1. Ta₃VO₈ (I4̄2m): DFT (r2SCAN) density 9.580 g/cm³, mean distance to the nearest neighbour 1.977 Å, lattice constant a 4.943 Å, lattice constant c 10.24 Å, mean distance from the V site to its 8 nearest neighbours 2.195 Å
2. Sc₆ZnS₂ (P6̄2c): DFT (r2SCAN) density 3.866 g/cm³, mean distance to the nearest neighbour 2.755 Å, lattice constant a 7.288 Å, lattice constant c 7.457 Å
3. Sb₂B₃N₃P₂ (R3m): r2SCAN+rVV10 density 5.243 g/cm³, mean distance to the nearest neighbour 1.839 Å, lattice constant a 2.878 Å, lattice constant c 50.31 Å, mean distance from the Sb site to its first shell of neighbours 2.351 Å
4. KInSe₂ (I4̄2d): DFT (PBEsol) density 4.041 g/cm³, mean distance to the nearest neighbour 2.751 Å, lattice constant a 7.517 Å, lattice constant c 9.071 Å, mean distance from the K site to its 4 nearest neighbours 3.245 Å
5. Rb₄HClBr₂ (P2/m): DFT (PBEsol) density 3.118 g/cm³, mean distance to the nearest neighbour 3.231 Å, lattice constant a 8.055 Å, lattice constant b 4.654 Å, lattice constant c 8.099 Å, β of the conventional cell 109.3 °
6. Au₂CdSiS₄ (Pmn2₁): DFT (r2SCAN) density 6.069 g/cm³, mean distance to the nearest neighbour 2.239 Å, lattice constant a 7.778 Å, lattice constant b 7.123 Å, lattice constant c 6.546 Å, mean distance from the Si site to its 4 nearest neighbours 2.147 Å
7. Mn₂InGe (P4/mmm): DFT (PBEsol) density 8.712 g/cm³, mean distance to the nearest neighbour 2.568 Å, lattice constant a 2.903 Å, lattice constant c 6.727 Å, mean distance from the Mn site to its 12 nearest neighbours 2.731 Å
8. BaZn (Pnma): DFT (PBEsol) density 5.085 g/cm³, mean distance to the nearest neighbour 2.939 Å, lattice constant a 9.376 Å, lattice constant b 4.598 Å, lattice constant c 6.142 Å, mean distance from the Zn site to its 9 nearest neighbours 3.309 Å
9. TiGaCl₆ (R3̄): DFT (PBEsol) density 3.185 g/cm³, mean distance to the nearest neighbour 2.373 Å, lattice constant a 6.044 Å, lattice constant c 16.33 Å, mean distance from the Cl site to its 2 nearest neighbours 2.402 Å
10. TiW2TaSi4 (Pmm2): DFT (PBEsol) density 10.01 g/cm³, mean distance to the nearest neighbour 2.584 Å, lattice constant a 3.090 Å, lattice constant b 7.950 Å, lattice constant c 4.787 Å, mean distance from the W site to its 12 nearest neighbours 2.762 Å
11. NaLiGe2Cl6 (R3): DFT (PBEsol) density 2.549 g/cm³, mean distance to the nearest neighbour 2.456 Å, lattice constant a 6.825 Å, mean distance from the Ge site to its first shell of neighbours 2.622 Å
12. FrRb₂NbTe₄ (I4̄2m): hybrid DFT (HSE06) density 4.412 g/cm³, mean distance to the nearest neighbour 3.026 Å, lattice constant a 8.918 Å, lattice constant c 9.440 Å, mean distance from the Nb site to its 4 nearest neighbours 2.615 Å